Simulation summary

Calculations on HfZr2TiO8 (Cmm2) with r2SCAN yield a ΔHf of -3.66 eV per atom. With PET-MAD-S 1.6 (machine-learned potential), we obtain for tetragonal La3ZnSn2 (P4/mmm) a ΔHf of -0.63 eV per atom. Calculations on cubic Ca2Ir (Fm-3m) with mBEEF yield a ΔHf of -0.06 eV per atom. With MS2, we obtain for CaIn2Te4 (I4/m) (remark: doubtful: it includes the strain energy of another functional's geometry) a ΔHf of -0.64 eV per atom. With r²SCAN+SOC, we obtain for tetragonal Nb4Ru (I4/m) (remark: doubtful: it includes the strain energy of another functional's geometry) a ΔHf of -0.20 eV per atom. With rSCAN, we obtain for orthorhombic AcAg2BS4 (I222) (remark: doubtful: it includes the strain energy of another functional's geometry) a ΔHf of -1.03 eV per atom. With HSE06, we obtain for MgHfSb (P4/nmm) a ΔHf of -0.52 eV per atom. Calculations on Ba2Au (Fm-3m) with OFR2 yield a ΔHf of -0.48 eV per atom. Calculations on trigonal Ga5Al3Sb8 (P3m1) with PBEsol+D3(BJ) (remark: doubtful: it includes the strain energy of another functional's geometry) yield a ΔHf of -0.04 eV per atom. With PBEsol, we obtain for monoclinic Ba4RhAsBr2 (P2/m) a ΔHf of -1.34 eV per atom. With PBEsol, we obtain for cubic TaMnIrAl (F-43m) a ΔHf of -0.58 eV per atom. With PBEsol, we obtain for rhombohedral Ti2SiN (R-3m) a ΔHf of -1.26 eV per atom.